First-principles data

R-3m RbLaSe2(0001) deposited on P-3m1 SrMg2As2(0001) / r²SCAN+rVV10 / work of separation 0.304 J/m² / shortest distance across 3.01 Å / interface dipole -2.68 eV